Simulation summary

TaWSe3Te in P3m1 / OFR2 / density of states within about 0.4 eV of the Fermi level: 0.410 states/eV per atom
HfMoAs in P-62m, (10-10) surface, 6.1 Å film / DFT-r2SCAN / mean distance to the nearest neighbour: 2.612 Å / distance between the film's outermost nuclei: 4.472 Å / shortest distance between two atoms: 2.472 Å
Au3Cu8 in C2/m, neutral vacancy on the gold sublattice (V_Au) (next to 12 Cu), 33 atoms per supercell / DFT-PBEsol / density of states within about 0.4 eV of the Fermi level: 0.308 states/eV per atom
indium phosphate(100) in I-4, 7.8 Å thick film / DFT (LDA) / electron affinity: 5.27 eV